DFT results

r2SCAN+rVV10 gives the calcium hafnium oxide Ca$_6$HfO$_8$ in Fm-3m, No. 225 a shear elastic modulus of 76 GPa and an E-modulus of 186 GPa.

Boltzmann equation in r2SCAN predicts that the magnesium mercury telluride MgHg$_3$Te$_4$ in P-43m, No. 215 has an average frequency-normalised phonon linewidth at 300 K (Boltzmann transport, r2SCAN) of 9.95 %.